{"compound": "orthorhombic Al₂Ga₃P₄Sb(010)", "space_group": "Imm2, no. 44", "system": "slab thickness = 7.9 Å", "method": "HISS", "electron affinity [eV]": 4.00}